Calculated properties

With rev-vdW-DF2, we obtain for a GaSe-type AlS monolayer on a polar α-In2Se3 monolayer (2×2 on √3×√3 cells, rotated by 30°, the polar layer strained to fit, as the polar layer's dipole switches from away from GaSe-type AlS to toward it) (remark: not checked against measurements; sensitive to the choice of valence shells) an energy change per unit area of 0.58 meV/Å^2.
Calculations on a ZrSe2 monolayer on a polar CuBiP2Se6 monolayer (√3×√3 on 1×1, rotated 30°, polar layer strained to match, dipole switched from pointing away from ZrSe2 to pointing toward it) with HSE06-D3(BJ) on r2SCAN+rVV10 geometries (remark: not checked against measurements; probably too large, from the D3 term) yield an energy change per unit area of -1.81 meV/Å^2.
With optB86b-vdW, we obtain for 1L-PtSe2 on polar 1L-Al2Se3 (α-In2Se3 type) (1×1 cell on a 1×1 polar layer, mismatch taken up by the polar layer, as its dipole flips from pointing away from PtSe2 to pointing at it) (remark: not checked against measurements; sensitive to the choice of valence shells) an energy change per unit area of 0.77 meV/Å^2.